zirconium nitride (ZrN) (P6₃/mmc), (0001) biaxial strain, ε = -1.5% | WC (remark: without LO-TO splitting) | highest Γ-point phonon frequency 643 1/cm
TaVN₂ (P3m1), -3% [0001] uniaxial strain | r²SCAN (remark: doubtful) | energy relative to the unstrained structure 18.60 meV per atom
Y6InGaN8 (C2/m) | SevenNet-l3i5 (machine-learned potential) | formation energy -1.2 eV/atom
PbRuO₃Te (Amm2) | SevenNet-l3i5 (machine-learned potential) (remark: without LO-TO splitting) | highest Γ-point phonon frequency 550 1/cm
Al₄GaB₇N₁₂ (P3m1) | GGA-PBEsol | a-axis lattice constant 5.612 Å | c-axis lattice parameter 6.873 Å | density 3.733 g/cm³ | average nearest-neighbor distance 1.619 Å
PtNi₅ (P2/m) | MEAM (force field) | polycrystalline shear modulus in the Voigt-Reuss-Hill approximation 81.96 GPa | Young's modulus (Voigt–Reuss–Hill average) 216.3 GPa
rutile hafnium oxide | GGA-PBE | incompressibility 207 GPa [experiment: HfO2 (PbCl2 type, Pnma): bulk modulus = 340 GPa]
YScIn2N4 (Cm), +1% biaxial strain in the (100) plane | revTPSS | computed Eg 1.0 eV
MgCoO₂ (Pmn2₁) | GGA-PBEsol | volume 12 Å^3/atom
MgPbO2 (P4/nmm), +1.6% uniaxial strain along [001] | DFT-LDA | volume 18 Å^3/atom
VCo2NiSi2 (Pmc21), +0.8% biaxial strain in the (001) plane | GGA-PBE | magnetization M 0.3 μB/atom
monoclinic indium monoselenide | rSCAN | harmonic average of the effective mass of holes over crystal directions 0.288 mₑ [experiment: InSe (γ, R3m): hole mass = 0.17 m_e (along c, photoluminescence)]
MoReS₄ (P6̄m2), at p = 1 GPa | PBE+D3(BJ) | N(E) within ~0.2 eV of EF 0.548 states/eV per atom
W3MoS6Se2 (Imm2) | GFN1-xTB (tight binding) | volume 18 Å^3/atom
CaZnPI (R3m) | r²SCAN (remark: doubtful) | harmonic average of the effective mass of holes over crystal directions 0.313 mₑ
zinc-blende silicon carbide, (111) biaxial strain, ε = +1% | HSE06@PBE | computed minimum direct band gap 5.663 eV [experiment: unstrained SiC (3C, F-43m): smallest direct gap = 6.0 eV (298 K)]